## Na3Ba2CaP2As (Amm2)
HISS results
theoretical energy gap: 2.14 eV

## Hg2Mg4Te3S3 (P1, triclinic)
DSH+SOC results
theoretical energy gap: 2.22 eV

## InNbO4 (Pnc2), +2.4% biaxial strain in the (001) plane
r²SCAN results
theoretical energy gap: 3.56 eV

## InAl3S4Se2 (Cm, monoclinic)
HSE06 results
theoretical energy gap: 3.24 eV